When monoclinic ScAl3N4(010) [wurtzite (11-20)]/orthorhombic Ta3N5(110) is calculated with r2SCAN+rVV10, the interface separation energy is 2.01 J/m2, the minimum interfacial distance is 1.98 Å and the interface dipole barrier is -0.610 eV. When cubic ZrMo2(111)/orthorhombic RuAl2(001) is calculated with r2SCAN+rVV10 (remark: this method failed a lab check: work of separation), the interface separation energy is 4.41 J/m2.